zincblende aluminum monophosphide in F-43m, #216, P-site B (B_{P}), in the q = -2 charge state / r2SCAN meta-GGA / B-Al bond length (4 nearest Al atoms) 2.06 Å / radial force constant kr between B and each of its 4 nearest Al neighbours 8.8 eV/Å²